{"formula": "GeSi7", "sg": "P1", "case": "P substituting for Si (site 3 of 7), 1 in 28", "xc": "LAK", "remark": "doubtful: it includes the strain energy of another functional's geometry", "substitutional energy [eV]": 0.58}
{"formula": "Sn₃GeO₈", "sg": "Immm", "case": "antimony on the tin site (site 2 of 2), 1/6 substitution", "xc": "LDA", "substitutional energy [eV]": 1.61}
{"formula": "In₄K", "sg": "I4/mmm", "case": "cesium on the potassium site, 1/5 substitution", "xc": "PET-MAD-S 1.6 (machine-learned potential)", "substitutional energy [eV]": 0.17}
{"formula": "Pd3P2S8", "sg": "P-3m1", "case": "As substituting for P, 1 in 4", "xc": "PBE+D3(BJ)", "substitutional energy [eV]": 1.12}
{"formula": "InGaAl2O6", "sg": "R3", "case": "Mg substituting for Al (site 2 of 2), 1 in 8", "xc": "GGA-PBE", "substitutional energy [eV]": 3.03}
{"formula": "PtSnS₂Se₂", "sg": "Pm", "case": "antimony on the selenium site (next to 2 Pt and 1 Sn), 1/8 substitution", "xc": "PET-MAD-S 1.6+D3(BJ) (machine-learned potential)", "substitutional energy [eV]": 0.82}
{"formula": "MoSeTe", "sg": "P63mc", "case": "P substituting for Te, 1 in 8", "xc": "MACE-MPA-0 (machine-learned potential)", "remark": "doubtful: it includes the strain energy of another functional's geometry", "substitutional energy [eV]": 0.34}
{"formula": "Cd2SSe", "sg": "R3m", "case": "Br substituting for S, under +0.5% of biaxial strain in the (0001) plane ({111} on the underlying cubic axes), 1 in 7", "xc": "GGA-PBE", "remark": "doubtful: it includes the strain energy of another functional's geometry", "substitutional energy [eV]": 0.60}
{"formula": "AlLaCaO₄", "sg": "I4mm", "case": "zinc on the aluminum site, 1/5 substitution", "xc": "r²SCAN", "substitutional energy [eV]": 6.65}
{"formula": "c-boron nitride", "case": "arsenic on the nitrogen site, 1/27 substitution", "xc": "LDA", "remark": "doubtful: it includes the strain energy of another functional's geometry", "substitutional energy [eV]": 10.22}
{"formula": "La₂Mg₁₇", "sg": "P6₃/mmc", "case": "indium on the magnesium site (12-fold site), 1/34 substitution", "xc": "PBE+D3(BJ)", "remark": "doubtful: it includes the strain energy of another functional's geometry", "substitutional energy [eV]": -0.46}
{"formula": "SnSi13", "sg": "R3", "case": "Co substituting for Si (site 4 of 5), 1 in 26", "xc": "LDA", "remark": "doubtful: it includes the strain energy of another functional's geometry", "substitutional energy [eV]": 1.42}
{"formula": "lutetium trifluoride (LuF₃)", "sg": "P3̄m1", "case": "cadmium on the lutetium site, +1.2% (0001) epitaxial strain, dopant fraction 1/9", "xc": "GGA-PBE", "remark": "doubtful", "substitutional energy [eV]": 10.86}
{"formula": "Ge3Si3C2", "sg": "P3m1", "case": "Al substituting for Si (site 2 of 3), 1 in 12", "xc": "GGA-PBE", "remark": "doubtful: it includes the strain energy of another functional's geometry", "substitutional energy [eV]": -1.70}
{"formula": "NbWMo2S8", "sg": "Pmm2", "case": "P substituting for S (site 4 of 4), 1 in 16", "xc": "SevenNet-0 (machine-learned potential)", "remark": "doubtful: it includes the strain energy of another functional's geometry", "substitutional energy [eV]": 0.76}
{"formula": "Mo₄Se₄TeS₃", "sg": "Cm", "case": "antimony on the selenium site (site 1 of 4), 1/8 substitution", "xc": "LDA", "remark": "doubtful: it includes the strain energy of another functional's geometry", "substitutional energy [eV]": 2.04}
{"formula": "SnSi₅C₆", "sg": "P3m1", "case": "phosphorus on the carbon site (site 6 of 6), 1/24 substitution", "xc": "r2SCAN+D3(BJ)", "remark": "doubtful: it includes the strain energy of another functional's geometry", "substitutional energy [eV]": 3.41}
{"formula": "dicopper oxide (Cu₂O)", "sg": "Pn3̄m", "case": "nickel on the copper site, 1/16 substitution", "xc": "r²SCAN", "substitutional energy [eV]": 0.38}
{"formula": "rock-salt yttrium antimonide", "sg": "Fm3̄m", "case": "arsenic on the antimony site, 1/16 substitution", "xc": "GGA-PBEsol", "substitutional energy [eV]": -0.57}
{"formula": "CdCuGe", "sg": "Ima2", "case": "Bi substituting for Ge, 1 in 8", "xc": "SevenNet-l3i5 (machine-learned potential)", "substitutional energy [eV]": 0.07}
{"formula": "MoWS₄", "sg": "Pmma", "case": "indium on the molybdenum site, 1/4 substitution", "xc": "PET-OMat-S+D3(BJ) (machine-learned potential)", "substitutional energy [eV]": 4.87}
{"formula": "Ru2Al3", "sg": "I4/mmm", "case": "Pb substituting for Al (next to 9 Al and 5 Ru), 1 in 15", "xc": "r²SCAN", "remark": "doubtful: it includes the strain energy of another functional's geometry", "substitutional energy [eV]": 3.17}
{"formula": "chalcopyrite silver gallium telluride", "case": "lead on the silver site, 1/8 substitution", "xc": "PBE+D3", "remark": "doubtful: the cell isn't fully relaxed", "substitutional energy [eV]": 1.08}
{"formula": "B20 PtAl", "sg": "P213", "case": "Cd substituting for Al, 1 in 16", "xc": "GGA-PBE", "substitutional energy [eV]": 2.26}
{"formula": "In4AlP5", "sg": "Cm", "case": "Cd substituting for In (site 2 of 4), 1 in 12", "xc": "PET-OMat-S (machine-learned potential)", "substitutional energy [eV]": 0.79}
{"formula": "GaSc₂N₃", "sg": "Immm", "case": "carbon on the nitrogen site (site 1 of 2), 1/15 substitution", "xc": "MACE-MPA-0 (machine-learned potential)", "substitutional energy [eV]": 2.81}
{"formula": "antimony sulfide iodide (SbSI)", "sg": "Pnma", "case": "selenium on the iodine site, 1/8 substitution", "xc": "PBE+D3(BJ)", "substitutional energy [eV]": 1.69}
{"formula": "Cd₂SeTe", "sg": "P3m1", "case": "antimony on the tellurium site, 1/9 substitution", "xc": "GGA-PBE", "remark": "doubtful: it includes the strain energy of another functional's geometry", "substitutional energy [eV]": 1.77}
{"formula": "6H-SiC", "sg": "P63mc", "case": "Bi substituting for Si (site 1 of 3), 1 in 24", "xc": "PW91", "remark": "doubtful: it includes the strain energy of another functional's geometry", "substitutional energy [eV]": 6.53}
{"formula": "rock-salt ZrC", "sg": "Fm-3m", "case": "Ta substituting for Zr, 1 in 16", "xc": "LDA", "remark": "doubtful: it includes the strain energy of another functional's geometry", "substitutional energy [eV]": 0.21}
{"formula": "GaAlN2", "sg": "P1", "case": "C substituting for N (site 3 of 6), 1 in 12", "xc": "PET-OMat-S (machine-learned potential)", "substitutional energy [eV]": 4.13}
{"formula": "β-germanium(IV) nitride", "sg": "P6₃/m", "case": "sulfur on the nitrogen site (site 1 of 2), 1/16 substitution", "xc": "LAK", "remark": "doubtful: it includes the strain energy of another functional's geometry", "substitutional energy [eV]": 2.93}